With r2SCAN, we obtain for Ba<sub>2</sub>PVN<sub>4</sub> [P4mm, no. 99] a density of states within about 0.2 eV of the Fermi level of 0.189 states/eV per atom, a spin polarisation near the Fermi level of 39.85 % and a largest spin moment on one atom of 1.021 μB.